DFT results

According to HSE06, the B_Se defect in γ-InSe (at the 3a Wyckoff position with 3 In nearest neighbours, average distance 2.65 Å) has a minimum B–In interatomic distance in charge state 0 of 2.25 angstrom, a B off-site displacement, q = 0 of 1.55 angstrom, a minimum B–In interatomic distance in charge state -1 of 2.22 angstrom and a B off-site displacement, q = -1 of 1.43 angstrom. At the r2SCAN+rVV10 on rev-vdW-DF2 geometries level, an ordered monolayer of the phosphonic acid C8H19O3P (R-PO(OH)2 → RPO3H* + H*, R = octyl, H* on a surface anion) on WO3(001) (monoclinic, clean surface) (surface density 1.84 molecules per nm², 1 in each cell) (remark: not checked against measurements; protons moved, so the layer isn't quite the equation's product) shows a reaction energy per molecule relative to the uncoated surface and gas-phase molecules (negative = favorable) of -2.68 eV. At the r2SCAN+rVV10 level, the antipolar Pbca polymorph of Hf0.5Zr0.5O2 co-substituted with gallium (6.25% of metal sites) and scandium (6.25% of metal sites) and compensated by oxygen vacancies (3.12% of oxygen sites) (stress-free, Hf14Zr14Ga2Sc2O62 SQS supercell, one configuration) (remark: not checked against measurements; a more distorted form of the stress-free polar phase is lower) shows an energy above the polar orthorhombic phase (Pca2_1) of -12.4 meV per formula unit. At the PBEsol level, monoclinic (P21/c) Hf0.5Zr0.5O2 with La on 3.12% and Ga on 3.12% of cation sites and compensating vacancies on 1.56% of O sites (stress-free, Hf15Zr15LaGaO63 SQS supercell, one configuration) (remark: not checked against measurements) shows an average ion-clamped dielectric constant ε_∞ of 5.10. According to HSE06 ΔSCF on r2SCAN+rVV10 geometries, a C atom (in a molecule with no bond to the surface; bonded to 2 H, O and C) of intact adsorbed EtOH on OH/H-terminated Si(100)-(2×1) (one of each per dimer, all OH on the same side of the dimer row) (0.85 nm⁻² coverage) has a C 1s binding energy (referenced to the vacuum level of the adsorbate-free surface, calibrated to one measured line) of 290.91 eV. According to r2SCAN on r2SCAN+rVV10 geometries, a surface O atom (bonded to H and 2 Al; donating an H bond to O; 2.5 Å below the adsorbate-free surface's top heavy atom) beside intact adsorbed AlCl3 on amorphous Al2O3 surface at a coverage of 7.2 OH per nm² (0.90 nm⁻² coverage) (remark: one small patch, and a learned potential made the glass; the surface is metastable, as it has a lower form; a bond of the surface opens) has a ground-state Bader charge of O of -1.59 e and a final-state partial charge on O from Bader analysis, including the charge of the core hole of -0.94 e. At the ωB97M-V//ωB97X-D3(BJ) level, the gas-phase dissociative electron attachment e⁻ + PEt2 → PEt + C2H5⁻ (remark: not checked against measurements) shows a reaction threshold energy from thermochemistry at 0 K of 3.09 eV. According to HISS, the V_In defect in CuAu-I ordered In0.5Ga0.5As (space group P-4m2, no. 115) (total magnetic moment 1 μB for q = 0 and 2 μB for q = -1) (remark: such values missed their lab check) has a relaxation energy in charge state -1, from the equilibrium geometry of charge state 0 of 0.56 eV. According to rev-vdW-DF2 on r2SCAN+rVV10 geometries, the reaction Hf-O + H2O → Hf-OH + H-O of one molecule with one Hf-O bond in amorphous Hf2Si2O5N2 (at one 1.89 Å bond picked as typical, with the attacked Hf bonded to 3 O and 2 N, and the leaving O to 1 Si and 1 Hf at an angle of 157° to the bond) (remark: barely checked against measurements; a learned potential made the glass; probably about 0.2 eV too low, to judge by coupled cluster on molecules; the search is unsure in glasses with a metal; the attacked bond doesn't fully break) has a transition-state energy relative to the gas-phase molecule and pristine glass of 1.16 eV and a ΔE‡ relative to the molecule's lowest minimum beside the bond of 1.53 eV. At the r²SCAN level, triclinic RhBi2 (crystal structure from r²SCAN, cell edges a, b, c in order of increasing length) (remark: without dispersion, so weakly bound layers or chains may lie too far apart) shows a ρ×λ figure of merit (constant mean free path, from the isotropic average of the conductivity tensor) of 75.3 ×10⁻¹⁶ Ω m². According to PBEsol at r2SCAN's lattice, the Mg_Si–Mg_Si pair in beta-Si3N4 (charge -2, C1 symmetry, local vibrational mode: the 2nd highest of 2 found about its light atoms, mostly of atoms other than the defect's Mg) (remark: the defect has a further local mode, which wasn't calculated; further local modes may be missing) has a mode frequency (harmonic) of 1183 cm-1. According to ωB97M(2)//PBE0-D3(BJ), the gas-phase reaction Sc(NHMe)3 → ScH(NHMe)2 + HN=CH2 (remark: not checked against measurements) has a 298 K reaction enthalpy of 210.5 kJ mol⁻¹. According to RPBE on rescaled r2SCAN geometries, an isolated 0.72 nm thick (100) slab of NiSi2 (space group Fm-3m, no. 225) (5-layer slab, Si-terminated on both sides) (remark: this method missed its lab check on elements' work functions) has a work function of 4.84 eV. According to HSE06+rVV10 on r2SCAN+rVV10 geometries, single Zn atom on free-standing ML 1H-WS2 with one empty S column (remark: the same calculation in r2SCAN+rVV10 missed its lab check) has an E_b at the lowest-energy site, relative to the free atom (positive = bound) of 0.28 eV, a penetration transition-state energy vs. free atom of 2.99 eV, an energy change from an adatom on the pristine sheet to the most stable site of -0.09 eV and a relative energy of the pass-through transition state (zero: adatom on pristine sheet) of 3.19 eV. According to ωB97M-V//ωB97X-D3(BJ), gaseous AlMe(OH)2 (name: dihydroxo(methyl)aluminium) has a C 2p weight in the hole orbital created by vertical ionization of 54 %, an O 2p weight in the hole orbital created by vertical ionization of 31 %, a H 1s weight in the hole orbital created by vertical ionization of 4 % and a r_rms of the orbital vacated on vertical ionisation of 1.8 angstrom. According to HSE06 on r2SCAN+rVV10 geometries, cubic rocksalt (B1) Al0.75Sc0.25N doped with hafnium on 12.5% of the cation sites, charge-balanced by vacancies on 4.17% of the cation sites (stress-free, Al28Sc12Hf6N48 SQS supercell, one configuration) (remark: the same calculation in r2SCAN+rVV10 missed its lab check) has an E − E_wz of 66.1 meV per formula unit.